| formula | symmetry | case | method | remark | change in relaxed work of separation per Pb atom (bulk-to-surface segregation energy, negative if embrittling) [eV] | relative change in relaxed work of separation with respect to the pure crystal [%] |
|---|---|---|---|---|---|---|
| cubic copper | No. 225 | cleavage fracture on a (111) plane decorated with Pb_Cu substitutional defects, 4.52 Pb atoms/nm² (1 per 4 primitive surface cells), charge-neutral supercell, cleaved between atomic layers 2.06 Å apart | r2SCAN+rVV10 on r2SCAN geometries | the same calculation in r2SCAN missed its lab check | -2.59 | -50.4 |